DFT results

C20Br14N4 in P-1, at 3 GPa
functional: HSE12
calculated smallest valence-to-conduction band gap at the same k-point: 2.197 eV

LuGe3O6H3 in R3m
functional: B3LYP
calculated smallest valence-to-conduction band gap at the same k-point: 3.852 eV

C4H4FN3O in P21/c, at 6 GPa
functional: LDA
calculated smallest valence-to-conduction band gap at the same k-point: 3.059 eV

CdIn2GeP4 in I-42m
functional: evGW@r²SCAN
calculated smallest valence-to-conduction band gap at the same k-point: 1.660 eV

PbAl2ZrO6 in R32
functional: PBE0-1/3
calculated smallest valence-to-conduction band gap at the same k-point: 5.438 eV

Bi2CN2O2 in P-3m1
functional: HSE
calculated smallest valence-to-conduction band gap at the same k-point: 3.300 eV
harmonic mean of the directional hole effective masses: 0.950 m₀
median optical excitation energy: 6.505 eV

Ir4P4Se3S in R3
functional: HSEsol
calculated smallest valence-to-conduction band gap at the same k-point: 2.826 eV
harmonic mean of the directional hole effective masses: 0.413 m₀

Cu2SiSe3 in P21/c, -1.5% biaxial strain in the (001) plane
functional: GGA-PBEsol
calculated smallest valence-to-conduction band gap at the same k-point: 0.728 eV

Ge4Sb2S7 in R-3m
functional: TASK
calculated smallest valence-to-conduction band gap at the same k-point: 0.652 eV

dipotassium peroxide (KO) in Cmce, +1.5% axial strain in the [100] direction
functional: B1WC
calculated smallest valence-to-conduction band gap at the same k-point: 3.914 eV

CsRbSrH4 in Cmcm
functional: HSE
calculated smallest valence-to-conduction band gap at the same k-point: 3.875 eV

Ba3CaAg4Se2Te2F4 in I4mm, biaxial ε_∥ = +1.6%, (001) plane
functional: r²SCAN0
calculated smallest valence-to-conduction band gap at the same k-point: 2.855 eV

GaAsAl4N2P4 in Cm
functional: rSCAN
calculated smallest valence-to-conduction band gap at the same k-point: 1.474 eV

CdBe4S3Te2 in Imm2, +1.12% shear strain between [001] and [100]
functional: HSE
calculated smallest valence-to-conduction band gap at the same k-point: 2.102 eV
strain-induced change in total energy: 0.377 meV/atom
τ: 0.558 GPa

Cd2Hg4S3Se3 in Cm
functional: HSE12
calculated smallest valence-to-conduction band gap at the same k-point: 0.863 eV

AlBN2 in R3m, same cell size and shape as GaBN2
functional: HSE
calculated smallest valence-to-conduction band gap at the same k-point: 5.320 eV